Task: estimate the r2SCAN+rVV10 result for LiAg (P4/mmm) (remark: doubtful: the cell and its end members may not have kept one structure).
Answer: enthalpy of mixing ΔH_mix with respect to pure Fm-3m lithium and Fm-3m silver -145.6 meV per atom